C2H2Cl2N2PbS2 [P212121]; r²SCAN+rVV10; average partial charge on lead by Bader partitioning: 1.30 e; average partial charge on carbon by Bader partitioning: 0.27 e; average partial charge on nitrogen by Bader partitioning: -0.78 e; average partial charge on hydrogen by Bader partitioning: 0.36 e; average partial charge on sulfur by Bader partitioning: 0.19 e; average partial charge on chlorine by Bader partitioning: -0.69 e
K2WSe4 [Pnma]; r²SCAN+rVV10; average partial charge on potassium by Bader partitioning: 0.84 e; average partial charge on tungsten by Bader partitioning: 1.46 e; average partial charge on selenium by Bader partitioning: -0.78 e
BaZrSi2O7 [C2]; r²SCAN; average partial charge on barium by Bader partitioning: 1.63 e; average partial charge on zirconium by Bader partitioning: 2.75 e; average partial charge on silicon by Bader partitioning: 3.31 e; average partial charge on oxygen by Bader partitioning: -1.57 e
K2ZnCr2O8·2H2O [C2/c]; r²SCAN; average partial charge on potassium by Bader partitioning: 0.89 e; average partial charge on zinc by Bader partitioning: 1.46 e; average partial charge on chromium by Bader partitioning: 2.19 e; average partial charge on oxygen by Bader partitioning: -1.01 e; average partial charge on hydrogen by Bader partitioning: 0.63 e